According to ωB97M-V//r2SCAN+rVV10, the reaction O-H* + HfI4 → O-HfI3* + HI on (0001) surface of β-Si₃N₄ with 6.0 OH and 6.0 NH groups per square nanometre (1.50 nm² cell) (remark: r2SCAN+rVV10 missed its lab check on barriers; a lower path may exist; includes a surface proton's move; the slab has a lower form) has a ΔE‡ (from the adsorbed state) of 1.89 eV.
At the r2SCAN+rVV10 level, the reaction O-H* + Ru(PhEt)(Et-chd) → O-Ru(Et-chd)(PhEt·H)* (Ru(PhEt)(Et-chd) = (1-ethyl-1,4-cyclohexadiene)(ethylbenzene)ruthenium) on amorphous HfO₂ with 6.7 OH/nm² (1.19 nm² cell) (remark: this method missed its lab check on barriers; a lower path may exist; crowded by its periodic images; one patch of a glass that a learned potential made) shows a ΔE‡ (from the adsorbed state) of 1.96 eV and a transition-state level, with the zero of energy at the separated reactants of 0.56 eV.